Simulation summary

Compound & System & Functional & Remark & Molecular adsorption energy (negative if bound) [eV] \\
\hline
bare Ru(0001) & RuO4 adsorbed on a full inhibitor layer of trimethoxy(propyl)silane (bound by Si(nPr)(OMe)3 → SiC6H15O3* + ½ H2; 1.9 per nm²), 1.57 nm² cell & optB88-vdW//r²SCAN+rVV10 & not checked against measurements; its electronic state is in doubt & -3.25 \\